We ran HISS on an As dangling bond (backed by two Ga and one Al) with added SH near the interface of Al2O3 on As-terminated GaAs(001) (1.0 Å deep in GaAs, measured from interface 2, its As-terminated (001) bottom face adjoining Al2O3) (remark: one site in one model; the site was built around H, so may be tight; a lower structure may be missing; the passivant also bonds to other atoms; not checked against measurements) and found that its passivation reaction energy (negative if exothermic) exchanging atoms with orthorhombic S8 and H2 molecules (Fermi level at mid-gap of GaAs) is 0.02 eV and its passivation energy using H2S, liberating 1/2 H2, negative when exothermic, with EF at gap centre of GaAs is 0.52 eV.